Calculated properties

transition-state theory on rev-vdW-DF2//r2SCAN+rVV10 (no better than guessing on published processes) run on bare W(110) versus amorphous SiO2 with 4.1 OH per nm², initial uptake of HfI4 after the inhibitor acetic acid (100 Pa; a layer with a one-molecule gap in each cell wherever it stays), precursor at 10 Pa (remark: this method missed its lab check on sticking probabilities; first steps on ideal surfaces, not a film's selectivity; one patch of a glass that a learned potential made; the limits are for a further step that takes 1 s or no time; the reference surface relaxed to a lower form; the slab has a lower form; this approach missed its lab check on selectivity; uptake on SiO2 may be too high; uptake on W(110) is rough) finished: lower bound on the uptake rate on W(110) relative to that on SiO2 at 150 °C, as log10 = -32.8, upper limit of log10 of the uptake rate on W(110) over that on SiO2 at 150 °C = -21.3